DFT results

crystal & symmetry & method & result \\
\hline
RePt3 & I4/mmm & DFT (r2SCAN) & mass per unit volume 21.43 g/cm³; nearest-neighbor distance averaged over all atoms 2.743 Å; lattice constant a 3.879 Å; c lattice constant 7.946 Å; mean distance between the rhenium site and the 12 closest atoms 2.765 Å \\
NbBrCl & P3m1 & r2SCAN+D3(BJ) & mass per unit volume 5.479 g/cm³; nearest-neighbor distance averaged over all atoms 2.593 Å; mean distance between the niobium site and the 6 closest atoms 2.610 Å \\